Computed values

According to PET-OMat-S (machine-learned potential), Mn₂SiGe [No. 4] (remark: without LO-TO splitting) has a top zone-centre optical mode of 403 1/cm.
At the MACE-MPA-0 (machine-learned potential) level, In₂GaAl₂As₅ [No. 8] (remark: without LO-TO splitting) shows a top zone-centre optical mode of 334 1/cm.